DFT results

[r2SCAN+rVV10 with HSE06 band edges] ordered Hg₀.₂₅Zn₀.₇₅Te (No. 31), Li replacing Zn, Wyckoff position 4b at (0.25, 0.34, 0.49), most favourable chemical potential limit for the defect: formation energy ΔE_f with the Fermi level at the center of the bandgap = -0.10 eV
[r2SCAN+rVV10 with HSE06 band edges] Bi₄(P₂Se₆)₃ (No. 2), Br replacing Se, Wyckoff 2i, x = 0.17, y = 0.78, z = 0.3, growth conditions giving the defect its lowest formation energy: formation energy ΔE_f with the Fermi level at the center of the bandgap = 0.80 eV
[r2SCAN+rVV10 with HSE06 band edges] cinnabar-type mercury selenide, Br replacing Se, optimal growth conditions for forming the defect (remark: further charges may be stable): formation energy ΔE_f with the Fermi level at the center of the bandgap = 0.28 eV
[r2SCAN with HSE06 band edges] RuMo₂Se₄ (No. 2), Br replacing Se, Wyckoff 2i, x = 0.28, y = 0.79, z = 0.78, growth conditions giving the defect its lowest formation energy: formation energy ΔE_f with the Fermi level at the center of the bandgap = 0.43 eV
[r2SCAN with HSE06 band edges] MgSeO4 (Pnma), interstitial Mg, in equilibrium with the phases into which the crystal would decompose (remark: further charges may be stable): formation energy ΔE_f with the Fermi level at the center of the bandgap = 1.77 eV
[r2SCAN with HSE06 band edges] zircon-type scandium arsenate (No. 141), Sc-on-As antisite defect, optimal growth conditions for forming the defect: formation energy ΔE_f with the Fermi level at the center of the bandgap = 3.49 eV
[r2SCAN+rVV10 with HSE06 band edges] ordered Hg₀.₂₅Cd₀.₇₅Se (No. 215), Cd-on-Hg antisite defect, optimal growth conditions for forming the defect: formation energy ΔE_f with the Fermi level at the center of the bandgap = -0.06 eV
[r2SCAN with HSE06 band edges] low-temperature La₂WO₆, H interstitial, optimal growth conditions for forming the defect: formation energy ΔE_f with the Fermi level at the center of the bandgap = 0.09 eV